DFT results

LDA run on Ir4Zr3HfSb4 (space group P-42m, no. 111) finished: enthalpy of formation = -0.70 eV per atom
HSE06 run on Al9Pd5Ag (space group R3, no. 146) finished: theoretical energy gap = 0.00 eV